With DFT-PBEsol, we obtain for LiZrIrSi (space group F4̄3m, no. 216) an enthalpy of formation of -0.84 eV atom⁻¹.
With DFT-PBEsol, we obtain for rock-salt TaC (space group Fm-3m) an enthalpy of formation of -0.67 eV atom⁻¹. Experimentally, it has a formation enthalpy of -34 kcal/mol (298 K).
With PET-OMat-S (machine-learned potential), we obtain for Ge2W (space group I4/mmm) an enthalpy of formation of 0.07 eV atom⁻¹.
With DFT (LDA), we obtain for Cd2Zn3SSe4 (space group R3m) (remark: doubtful: it includes the strain energy of another functional's geometry) an enthalpy of formation of -0.63 eV atom⁻¹.
With MACE-MPA-0 (machine-learned potential), we obtain for YTiS (space group P4/nmm) an enthalpy of formation of -1.17 eV atom⁻¹.
Calculations on Zn₇S₅SeTe (space group R3m, no. 160) with DFT-HSE06 (remark: doubtful: it includes the strain energy of another functional's geometry) yield an enthalpy of formation of -0.55 eV atom⁻¹.
Calculations on KSnSe₃ (space group P1̄, no. 2) with DFT (LDA) yield an enthalpy of formation of -0.61 eV atom⁻¹.
With DFT-r2SCAN, we obtain for LaAuTe2 (space group C2/m) an enthalpy of formation of -1.10 eV atom⁻¹.
With DFT-PBEsol, we obtain for Pd5Pb (space group C2/m) an enthalpy of formation of -0.19 eV atom⁻¹.
With DFT-PBEsol, we obtain for PdNi₂InSb (space group P3m1, no. 156) an enthalpy of formation of -0.27 eV atom⁻¹.
With r²SCAN+rVV10+SOC, we obtain for ordered Ta₀.₅Nb₀.₅W (space group C2/m, no. 12) an enthalpy of formation of -0.04 eV atom⁻¹.
With BEEF-vdW, we obtain for Zn2SnSiSbAs3 (space group P1) an enthalpy of formation of -0.12 eV atom⁻¹.
Calculations on ordered BaAs₀.₂₅P₂.₇₅ (space group P1, no. 1) with PBEsol+D3(BJ) yield an enthalpy of formation of -0.70 eV atom⁻¹.
With DFT-r2SCAN, we obtain for MgSbS (space group Pmn21) an enthalpy of formation of -0.69 eV atom⁻¹.
With MACE-MPA-0 (machine-learned potential), we obtain for Mg₃MnFe₂Pt₆ (space group Cmmm, no. 65) (remark: not the ground state) an enthalpy of formation of -0.56 eV atom⁻¹.
With DFT-HSE06, we obtain for Zr₂AgIn (space group Pmmm, no. 47) an enthalpy of formation of -0.19 eV atom⁻¹.
With DFT-PBEsol, we obtain for SrRhZn (space group Imma, no. 74) an enthalpy of formation of -0.32 eV atom⁻¹.
Calculations on SnPbSeTe (space group C2) with PET-OMat-S (machine-learned potential) yield an enthalpy of formation of -0.41 eV atom⁻¹.
Calculations on TaTiGeSi₃ (space group C2, no. 5) with r²SCAN+D3(BJ) yield an enthalpy of formation of -0.49 eV atom⁻¹.
With vdW-DF3-opt2, we obtain for WTa₂S₅Te (space group P3m1, no. 156) an enthalpy of formation of -0.94 eV atom⁻¹.
Calculations on Ti₂TaCu₆ (space group P6/mmm, no. 191) with DFT-PBEsol yield an enthalpy of formation of -0.09 eV atom⁻¹.
Calculations on Cd2Zn2S3Te (space group P3m1) with r²SCAN+SOC (remark: doubtful: it includes the strain energy of another functional's geometry) yield an enthalpy of formation of -0.72 eV atom⁻¹.
With MACE-MPA-0 (machine-learned potential), we obtain for Y₃LuB₄ (space group Cm, no. 8) an enthalpy of formation of -0.40 eV atom⁻¹.
Calculations on BaAgSeF (space group P4/nmm, no. 129) with DFT-r2SCAN yield an enthalpy of formation of -2.29 eV atom⁻¹.